Ag₂GeHgTe₄ (I4̄) was studied in HSE06 with spin–orbit coupling, where its undoped Seebeck coefficient at 300 K in the density-of-states scattering model equals -528 μV K⁻¹, its undoped Seebeck coefficient at 600 K in the density-of-states scattering model equals -256 μV K⁻¹ and its undoped Seebeck coefficient at 900 K in the density-of-states scattering model equals -176 μV K⁻¹. Within r²SCAN+rVV10, AgRb₂S₄Ta (Fddd) is found to have a formation energy relative to the convex hull of 0.0 meV per atom, an atomisation energy per atom of 4.39 eV atom⁻¹, a mass density of 4.21 g/cm³ and a DFT+SOC formation energy of -1.208 eV atom⁻¹.